Calculated properties

## VK<sub>5</sub>O<sub>4</sub> [Pmmn]
PBE+U results
volume: 20.9 Å³ per atom

## Al<sub>2</sub>Ga<sub>3</sub>YN<sub>6</sub> [P3m1]
DFT-PBEsol results
volume: 12.0 Å³ per atom